Calculated properties

Crystal & Case & Functional & Remark & Segregation energy from its most stable site in bulk Mo (negative if bound) (most stable site) [eV] \\
\hline
Cu solute at the Σ9 (114)[11̄0] STGB in bcc Mo & solute coverage 1.19 atoms/nm² & DFT (PBEsol) & the same calculation in r2SCAN missed its lab check & -1.01 \\